First-principles data

HSE06 gives substitutional selenium on the iodine site in NaCuClI (P3m1) (1 out of 9) a theoretical width of the largest electronic gap close to EF of 2.886 eV and a theoretical energy separation between the highest filled and lowest empty states of 0.000 eV.

r2SCAN gives substitutional gallium on the zinc site in zinc selenite (Pnma) (1 out of 8) (remark: doubtful: a missing or small moment may come from starting with too little spin, or none) a theoretical width of the largest electronic gap close to EF of 3.170 eV and a theoretical energy separation between the highest filled and lowest empty states of 0.000 eV.

HISS gives a neutral Ge-on-Si antisite (4-fold site) in HfGe2Si3N8 (C2/m) (56-atom cell) a theoretical width of the largest electronic gap close to EF of 3.254 eV and a theoretical energy separation between the highest filled and lowest empty states of 3.254 eV.

HISS+SOC gives substitutional silver on the gold site in sodium gold carbide (NaAuC₂) (P4/mmm) (1 out of 16) a theoretical width of the largest electronic gap close to EF of 2.016 eV and a theoretical energy separation between the highest filled and lowest empty states of 2.016 eV.

LDA predicts that lithium thallium iron fluoride (LiTl₂FeF₆) (Fm3̄m) has a theoretical width of the largest electronic gap close to EF of 1.218 eV and a theoretical energy separation between the highest filled and lowest empty states of 1.218 eV.

HSEsol gives the neutral molybdenum vacancy in a sheet of tungsten molybdenum sulfide (WMoS₄) (calculated in a cell of 24 atoms) a theoretical width of the largest electronic gap close to EF of 0.747 eV and a theoretical energy separation between the highest filled and lowest empty states of 0.615 eV.

DD-r²SCANH gives Ga substituting for Ge (site 2 of 3) in Ca5Ge3O11 (P-1) (1 in 6) (remark: doubtful) a theoretical width of the largest electronic gap close to EF of 4.364 eV.

r2SCAN predicts that neutral interstitial xenon in Cs₂MgFeC₆N₆ (Fm3̄m) (calculated in a cell of 32 atoms) has a theoretical width of the largest electronic gap close to EF of 4.104 eV and a theoretical energy separation between the highest filled and lowest empty states of 4.104 eV.

Measurements on Cd0.75Hg0.25Te (alloy, F-43m) find an optical gap of 1.15 eV (film, electrodeposited as x = 0.72, annealed at 300 C with Hg loss, optical absorption). HSE06 gives Cd3HgTe4 (I-42m) a theoretical width of the largest electronic gap close to EF of 1.083 eV and a theoretical energy separation between the highest filled and lowest empty states of 1.083 eV.

MS2 gives substitutional lithium on the magnesium site (site 2 of 3) in Mg₃Cd₃SSe₅ (Cm) (1 out of 9) a theoretical width of the largest electronic gap close to EF of 2.014 eV and a theoretical energy separation between the highest filled and lowest empty states of 0.000 eV.

MGGAC gives Ca substituting for Sr in SrAgP (P63/mmc) (1 in 18) a theoretical width of the largest electronic gap close to EF of 0.782 eV and a theoretical energy separation between the highest filled and lowest empty states of 0.782 eV.

HSE06 gives Ca5P3H (P63/mcm) a theoretical width of the largest electronic gap close to EF of 1.333 eV and a theoretical energy separation between the highest filled and lowest empty states of 1.333 eV.

HSE06 gives a neutral tellurium-on-mercury antisite (next to 1 Se and 3 Te) in Cd₄Hg₂SeTe₅ (P3m1) (calculated in a cell of 36 atoms) a theoretical width of the largest electronic gap close to EF of 0.729 eV and a theoretical energy separation between the highest filled and lowest empty states of 0.729 eV.

Measurements on undoped Zn0.5Mg0.5Ga2O4 (alloy, spinel, Fd-3m) find an optical gap of 4.75 eV (single crystal, pseudo-direct, optical absorption). HSE06 gives Ge substituting for Ga (4-fold site) in MgZnGa4O8 (R3m) (1 in 16) a theoretical width of the largest electronic gap close to EF of 3.362 eV and a theoretical energy separation between the highest filled and lowest empty states of 0.000 eV.

DD-r²SCANH gives neutral interstitial hydrogen in Cs₂MnF₂Cl₄ (I4/mmm) (calculated in a cell of 36 atoms) a theoretical width of the largest electronic gap close to EF of 2.663 eV, a theoretical energy separation between the highest filled and lowest empty states of 2.663 eV, a total magnetization of the cell of 13 μ_B and a maximum spin magnetic moment on a single atom of 3.134 μ_B.

PBEsol predicts that a neutral N-on-P antisite in Ga3NP2 (I-4m2) (30-atom cell) has a theoretical width of the largest electronic gap close to EF of 0.220 eV and a theoretical energy separation between the highest filled and lowest empty states of 0.220 eV.